Simulation summary

Calculations on an Al<sub>Ge</sub> center (next to 2 Si and 2 Sn) in Sn<sub>5</sub>Ge<sub>3</sub>Si<sub>2</sub> [No. 8] (11.1% Al doping) with GGA-PBE yield a cell parameter a of 14.43 Å, a lattice constant b of 4.306 Å, a unit-cell edge length c of 10.66 Å, a ⟨d<sub>NN</sub>⟩ (dopant site, 4-fold coordination) of 2.602 Å and a change in average atomic volume of 0.009 %. With LDA, we obtain for Li2CdSn [Fm-3m] (remark: doubtful) an electronic density of states near the Fermi level (within about 0.4 eV) of 0.243 states/eV per atom.